| Crystal | Case | Method | Remark | Result |
|---|---|---|---|---|
| Si0.5Ge0.5(100)-(2×1), with one H on each dimer atom | band of the Ge-H stretch of GeH bonded to Ge and two Si (one mode per cell) at the reacting site after the step Si-H* + MoO2Cl2 → Si-MoO2Cl* + HCl, 1.2 nm² cell | rev-vdW-DF2 | not checked against measurements; one random arrangement of the alloy; the product may have lower forms | infrared intensity (per cell, field normal to the surface) 12 km/mol |
| Sn substituting for Ti at the (011) twin boundary in C54 TiSi2 | most stable site, one solute atom per 1.13 nm², with a the shortest axis and c the longest | DFT-r2SCAN | - | shortest Sn-Si distance from the solute 2.79 Å; shortest Sn-Ti distance from the solute 2.94 Å; Bader charge of the Sn solute 0.29 e; Voronoi volume of the Sn solute 17.8 Å³ |